1. FeNb₃Zr₂ [R3̄m, no. 166], Mo-on-Fe substitution (Mo_Fe), 1 of 4 replaced: HSE06 (remark: doubtful: it includes the strain energy of another functional's geometry) substitution energy E_sub -1.10 eV
2. niobium monoarsenide [I4₁md, no. 109], In-on-Nb substitution (In_Nb), 1 of 18 replaced: r2SCAN+SOC (remark: doubtful) substitution energy E_sub 3.41 eV
3. Al₃Pd₂PtZr₃ [P31m, no. 157], Ni-on-Pd substitution (Ni_Pd), 1 of 6 replaced: MACE-MPA-0 (machine-learned potential) substitution energy E_sub 0.47 eV
4. InCoSc₃ [P6₃/mmc, no. 194], Ni-on-Co substitution (Ni_Co), 1 of 6 replaced: r²SCAN substitution energy E_sub -0.41 eV
5. rocksalt titanium monocarbide [Fm3̄m, no. 225], Ru-on-Ti substitution (Ru_Ti), 1 of 16 replaced: rev-vdW-DF2 (remark: doubtful: it includes the strain energy of another functional's geometry) substitution energy E_sub 3.39 eV
6. Y3SnTe2 [C2/m], Zr substituting for Y (site 2 of 2), 1 in 15: MACE-MPA-0 (machine-learned potential) substitution energy E_sub 1.56 eV
7. Ga₃PdSc₄ [Pmm2, no. 25], Hf-on-Sc substitution (Hf_Sc) (next to 7 Ga), 1 of 16 replaced: r²SCAN substitution energy E_sub 0.46 eV
8. Sc6Si2C [Fm-3m], W substituting for Sc, 1 in 24: TM (remark: doubtful: it includes the strain energy of another functional's geometry) substitution energy E_sub 1.59 eV
9. Cu2ZnAlTe4 [I-42m], Cl substituting for Te, 1 in 16: PBEsol substitution energy E_sub -0.69 eV
10. Ga₅As₃Se₃ [Pmm2, no. 25], Te-on-As substitution (Te_As) (site 1 of 2), 1 of 12 replaced: HSE06 (remark: doubtful) substitution energy E_sub 1.53 eV
11. In₂PSb [P1, no. 1], Bi-on-Sb substitution (Bi_Sb) (site 2 of 2), 1 of 9 replaced: r2SCAN+SOC (remark: doubtful: it includes the strain energy of another functional's geometry) substitution energy E_sub 0.47 eV
12. Ge₂Se₃ [R3̄m, no. 166], Sb-on-Se substitution (Sb_Se) (6-fold site), 1 of 21 replaced: PET-OMat-S (machine-learned potential) (remark: doubtful: it includes the strain energy of another functional's geometry) substitution energy E_sub 0.52 eV
13. Rh₆WMg [P4/mmm, no. 123], Mo-on-W substitution (Mo_W), 1 of 4 replaced: HSE06 substitution energy E_sub 0.22 eV
14. AuNb₃N [R3̄m, no. 166], In-on-Au substitution (In_Au), 1 of 7 replaced: PBEsol substitution energy E_sub 0.56 eV
15. MoCr2 [Fd-3m], V substituting for Cr, 1 in 16: r²SCAN substitution energy E_sub -0.43 eV
16. InCo₂MnN [P2/m, no. 10], Bi-on-In substitution (Bi_In), 1 of 6 replaced: MACE-MPA-0 (machine-learned potential) (remark: not the ground state) substitution energy E_sub 1.02 eV